| compound | symmetry | case | functional | remark | result |
|---|---|---|---|---|---|
| reaction CCHCHCHC* → CHCHCHC* + C* on Ru/Si-terminated CsCl-type RuSi(110) precovered with 14.4 Si per nm² | - | surface cell area 0.97 nm² | harmonic transition-state theory on optB88-vdW//rev-vdW-DF2 | the same calculation in rev-vdW-DF2 missed its lab check on clean surfaces' barriers; the surface itself rearranges; the barrier may be too high, as the path starts above the reactants' lowest state; the layer rearranges into a higher form than its reference, and a lower one may exist | log10(k$_1$/s⁻¹), forward step, T = 200 °C -4.1; log10(k$_1$/s⁻¹), forward step, T = 300 °C -1.1; log10(k$_1$/s⁻¹), forward step, T = 400 °C 1.0; log10 of the site-normalized backward rate constant in s⁻¹ at unit coverages, 300 °C 2.4 |
| ZrSi2 | Cmcm | free-standing 0.73 nm thick (001) film, 4 atomic layers, 300 K, current along [1-10] | PBEsol + non-self-consistent spin-orbit coupling on rescaled r2SCAN geometries | not checked against measurements | ballistic-limit G/W (chemical potential shift Δμ = -0.2 eV) 4.42 G₀/nm; ballistic-limit G/W (chemical potential shift Δμ = -0.1 eV) 4.88 G₀/nm; ballistic-limit G/W (chemical potential shift Δμ = +0.1 eV) 4.42 G₀/nm; ballistic-limit G/W (chemical potential shift Δμ = +0.2 eV) 3.96 G₀/nm |
| α-quartz GeO2 | P3121 | F on O's site next to F on O's site, charge 0, atom: F with 1 Ge at 1.77 Å, part of the defect | r2SCAN | - | ground-state q$_{Bader}$(F) -0.74 e |
| HfZrO4 | Pc | Pt on Hf's site, polar orthorhombic phase, Hf and Zr in alternate (001) planes, charge -1, spin 1/2, about C1 symmetry, nucleus: Hf with 7 O at 2.06 to 2.25 Å, 3.57 Å from the atom with the most spin | PBEsol on HSE06 geometries | - | Voronoi spin population of the atom 0.001 electrons |
| hydroxylated m-HfO$_2$($\bar{1}$11), OH_t = 2.3 nm⁻² and OH_br = 2.3 nm⁻² (t = terminal, br = bridging) | - | reaction O-H* + SiPh(OMe)3 → O-SiPh(OMe)2* + MeOH (first ligand exchange), 1.31 nm² surface cell | rev-vdW-DF2//r2SCAN+rVV10 | r2SCAN+rVV10 missed its lab check on barriers; a higher saddle may lie on the way; the saddle covers only a later part of the step; the saddle covers only part of the step | activation energy of the reverse reaction starting from the adsorbed products 1.48 eV |
| (01$\bar{1}$2) surface of α-AlF$_3$ at its hexacoordinate site | - | reaction Al(hfac)3* → Al vacancy + Al(hfac)3(g) at a top Al atom (originally bonded to 6 F), 1.92 nm² surface cell | rev-vdW-DF2//r2SCAN+rVV10 | not checked against measurements; a state may be metastable | desorption energy of the volatile etch product 2.69 eV |
| perovskite CaTiO3 with 2 Na for Ca and 1 O vacancy in 8 formula units | - | lowest arrangement found, stress-free, space group P1 | r2SCAN+rVV10 | not checked against measurements | O-projected weight of the valence band edge 0.96; fractional contribution of titanium to the conduction band edge 0.95 |
| IrSi | Pnma | S at a vacancy trap on the Ir sublattice, S coordinated by 4 Si and 1 Ir, vacancy formation energy included, S referenced to S$_2$ gas and removed Ir to elemental Ir | PBEsol on rescaled r2SCAN geometries | not checked against measurements | E$_{sol}$ (no ZPE) 1.43 eV; E$_{sol}$ incl. r2SCAN ZPE 1.47 eV |
| oxygen vacancy near the interface between amorphous Al$_2$O$_3$ and SnO(001) | - | 1.7 Å into the amorphous Al2O3 from interface 1, total charge +1, reaction: H in the O vacancy → the vacancy + H on a nearby anion | HISS | one path at one site in one model; not checked against measurements | barrier for the forward reaction 2.47 eV |
| one O atom on free-standing monolayer 1H-MoS2 with one S vacancy in the upper face | - | - | rev-vdW-DF2 on r2SCAN+rVV10 geometries | barely checked against measurements | energy required to remove the atom from its most stable site to the free-atom state 7.29 eV; E(adsorbed) − E(sheet) − ½E(O$_2$), deepest site -4.22 eV; change in adsorption energy from the pristine sheet to the deepest site, negative if more strongly bound -3.66 eV |
| dissociation of N,N'-dimethylacetamidinate from Mg(OH)(Me-amd) in the gas phase | - | Me-amd: N,N'-dimethylacetamidinato | r2SCAN-D4//ωB97X-D3(BJ) | not checked against measurements | dissociation energy at 0 K 4.07 eV |
| α-Al$_2$O$_3$ | - | Cu interstitial complexed with a Ca substitutional on Al, charge -1, spin 1/2, about C3 symmetry, nucleus: O with 4 Al at 1.85 to 1.99 Å, 3.45 Å from the atom with the most spin, mean of 3 alike | HSE06 | this charge is never the stable one | ¹⁷O A-tensor eigenvalue of smallest magnitude -5.61 MHz; intermediate-magnitude principal value of the ¹⁷O hyperfine tensor -5.63 MHz; largest-magnitude principal value of the ¹⁷O hyperfine tensor -6.95 MHz; core spin-polarisation contribution to A$_{iso}$(¹⁷O) -0.01 MHz |